## Sr5PbGaN3 in Pnma
r²SCAN+rVV10 results
density: 5.40 g cm⁻³
decomposition energy (negative if stable): 81 meV atom⁻¹
cohesive energy per atom: 3.76 eV per atom

## barium nickel tantalate (Ba3NiTa2O9) in P-3m1, (01-12) face
r²SCAN+U results
valence band maximum below the vacuum level: 5.7 eV

## HgBeO2 in I-4m2
DD-r²SCANH with spin-orbit coupling results
calculated energy band gap: 2.5 eV

## RbZn3GaS5 in C2/c
r²SCANh results
calculated energy band gap: 3.5 eV

## Gd8AgGa7O24 in P-1, (011) face
r²SCAN results
surface energy γ: 1.3 J/m2

## SrBi2Se4 in Pnma
HSE06 with spin-orbit coupling results
difference between the direct and fundamental band gaps (HSE06+SOC): 0.03 eV
SOC-induced band gap narrowing (HSE06): 0.66 eV

## Mg2IrH5 in P4/nmm
HSEsol results
formation energy per atom: -0.5 eV per atom

## LuP2O2N3 in Pnma
r²SCAN results
density: 5.46 g cm⁻³
decomposition energy (negative if stable): 58 meV atom⁻¹
cohesive energy per atom: 5.69 eV per atom

## Mo3Pd25In4 in P4mm
r²SCAN results
magnetic moment: 0.0 μB per atom

## CuGaSnSeS3 in P1
HSEsol results
calculated energy band gap: 2.0 eV

## Ba16HgPt7O24 in Amm2
HSE06 results
calculated energy band gap: 1.4 eV

## NaCa4Ag2Te6 in R-3m
r²SCAN results
average volume per atom: 31 A^3/atom

## Be3TeSe2 in P61
r²SCAN+rVV10 results
density: 4.61 g cm⁻³
decomposition energy (negative if stable): 37 meV atom⁻¹
cohesive energy per atom: 4.01 eV per atom

## Ti9Si5Te2 in P21/c
r²SCAN results
magnetic moment: 0.0 μB per atom

## LiZr2TaC2O2 in R-3m
PBEsol results
magnetic moment: 0.0 μB per atom

## RbBa2PCl2 in P63/mmc
r²SCAN+rVV10 results
density: 3.64 g cm⁻³
decomposition energy (negative if stable): 13 meV atom⁻¹
cohesive energy per atom: 3.99 eV per atom

## Lu15In4HfN20 in R3m, hydrogen interstitial
r²SCAN results
H binding energy (one added atom): -0.86 eV

## CdBeTe2 in P-42c, hydrogen interstitial
the study of a defect (r²SCAN+rVV10, against HSE06's band edges) results
defect formation energy at mid-gap under the most favorable growth conditions: 1.50 eV

## needle-like strontium hafnium selenide
r²SCAN results
formation energy per atom: -1.9 eV per atom

## TaIr4Ge in Cm
r²SCAN results
magnetic moment: 0.0 μB per atom

## NbWC2 in P63/mmc, (10-13) face
r²SCAN results
surface energy γ: 2.0 J/m2

## Pt5Cd2AlSi7 in R3m, neutral vacant cadmium site
r²SCAN results
change in total supercell magnetisation on introducing a vacancy: 0.00 μ_B

## Cr3SbO6 in P2/c
r²SCAN+U results
density: 5.43 g cm⁻³
decomposition energy (negative if stable): 27 meV atom⁻¹

## BaBeO2 in Cmce, (010) surface
r²SCAN+rVV10 results
semilocal IP: 4.98 eV
CBM depth below vacuum (semi-local functional): 0.40 eV